First-principles data

1. In2Si2O7 (C2/m, No. 12): DFT (PBEsol) electron effective mass m* 0.35 m_0
2. CsK3Cl4 (R-3m, No. 166): DFT (PBE) electron effective mass m* 0.45 m_0
3. HfTiAs2Br2 (Pm, No. 6): DFT-LDA electron effective mass m* 0.92 m_0
4. Sc2InGaO6 (R3, No. 146): r²SCAN+rVV10 electron effective mass m* 0.48 m_0
5. Mo2S2SeTe (Pm, No. 6), atomically thin sheet, 1L: PBE+D3(BJ) (remark: doubtful) electron effective mass m* 1.12 m_0
6. TiZrO4 (P4/nbm, No. 125): vdW-DF-cx electron effective mass m* 3.09 m_0
7. K2AlInTe4 (I-42m, No. 121): DFT (PBEsol) electron effective mass m* 0.31 m_0
8. SnGeCSiO8 (Imm2, No. 44): DFT (PBEsol) electron effective mass m* 0.37 m_0
9. Mg2Zn2Cd2SSe5 (P3m1, No. 156): r²SCAN+rVV10 electron effective mass m* 0.17 m_0
10. TaNbAs2O10 (P4mm, No. 99): r2SCAN meta-GGA electron effective mass m* 0.49 m_0
11. Co2O3 (R-3c): DFT (PBEsol) electron effective mass m* 3.28 m_0
12. Zn4TeSeS2 (P-42m, No. 111): DFT (PBEsol) electron effective mass m* 0.13 m_0